* TaSm3O7 (No. 40): GGA-PBEsol V/N 13.9 Å3/atom
* Ta2TlSe4 (No. 164): r²SCAN E_form -0.85 eV atom⁻¹
* Pb2LuSbO6 (R3): HSE theoretical electronic band gap 4.13 eV
* MgPb2TeO6 (No. 146): r²SCAN theoretical density 8.57 g/cm3, energy above the lowest-energy combination of other phases 2 meV atom⁻¹, cohesive energy Ec 4.28 eV atom⁻¹
* orthorhombic perovskite strontium tin oxide (No. 62): r²SCAN shear modulus of elasticity 86 GPa, modulus of elasticity in tension 218 GPa
* BaZnPb3 (Pm-3m): r²SCAN theoretical density 8.19 g/cm3, energy above the lowest-energy combination of other phases 250 meV atom⁻¹, cohesive energy Ec 2.56 eV atom⁻¹, DOS at EF 0.59 per eV per atom
* Cu2Al (P-62m): r²SCAN theoretical density 6.84 g/cm3, cohesive energy Ec 3.97 eV atom⁻¹, DOS at EF 0.249 per eV per atom
* Na3Sm2(BO3)3 (Ama2): r²SCAN static dielectric constant 13.6
* NaBe2F5 (C2/c): HSE theoretical electronic band gap 10.36 eV
* CsNbO3 (Pm-3m): derived from perturbation theory for the dielectric response (r2SCAN) maximum principal-axis Born charge Z* for Nb 9.72 e, largest principal refractive index 2.59
* Be2CuNi2Co2 (No. 139): r²SCAN V/N 9.8 Å3/atom
* ScCuBaTe3 (No. 63): HSE theoretical smallest direct gap 1.26 eV